Calculated properties

compound, space group, system, functional, result
copper, "Fm-3m, No. 225", "Sn solute atom at the (100) surface, stepped (9 -1 1) surface without reconstruction, 11.4 Å terraces, step edges parallel to [011] and decorated with Sn adatoms 7.6 Å apart", GGA-PBEsol, Δz above the unrelaxed step-edge atoms 0.19 Å; lateral distance from the unrelaxed step edge (positive towards the lower terrace) 2.54 Å; d_min(Sn-Cu) 2.62 Å
Pt, Fm-3m, "adsorbed atomic S on the (111) surface, unreconstructed, with the A step (close-packed, with a square microfacet), on the vicinal (557) surface with terraces 13.6 Å wide, one S per 8.3 Å of step, with S at the step, in an fcc hollow, bonded to 2 Pt of the step's foot and 1 Pt of the terrace", GGA-PBEsol, Δz above the unrelaxed step-edge atoms -0.60 Å; lateral distance from the unrelaxed step edge (positive towards the lower terrace) 2.41 Å; d_min(S-Pt) 2.26 Å